{"compound": "Ru thermal ALD on Ru(10-15) with Ru(DMBD)(CO)3 as the precursor and H2O as the co-reactant", "system": "doses: 10 Pa for 2 s then 100 Pa for 10 s, with 5 s purges, dmbd: 2,3-dimethylbutadiene", "method": "a mean-field microkinetic model on r²SCAN+rVV10//rev-vdW-DF2 (worse than guessing on published processes)", "remark": "this model missed its lab check; every site acts as a step edge in the model; the model has no sink for the precursor's carbon, so any that stays limits growth; no growth of Ru; that may be false, as this functional puts deposition too far uphill", "net GPC (Ru, 200 °C) [atoms/nm²]": 0.037}